Calculated properties

reaction AlH3(N(CH3)3)* → AlH2(N(CH3)3)* + H* on Al-terminated RuAl(100) precovered with 2.5 (EtCp) per nm², 1.61 nm² cell; rev-vdW-DF2 (remark: the layer rearranges into a higher form than its reference, and a lower one may exist; the search may have missed a lower arrangement of the layer); r(Al···H) of the scissile bond in the transition structure 2.19 Å; ν_imag of the transition state (magnitude, slab frozen) 997 cm-1; Q_ads^TS (Bader, net) -1.00 e; ΔZPE‡ (forward) -0.07 eV